Simulation summary

| formula | space group | case | theory | lattice parameter along the a axis [Å] | length of lattice vector c [Å] | avg. dopant–NN distance (6 neighbors) [Å] | relative change in volume per atom [%] |
|---|---|---|---|---|---|---|---|
| Nb4InC2P | P-6m2 | S substituting for P, 1 in 4 | r2SCAN | 3.251 | 12.94 | 2.568 | 0.024 |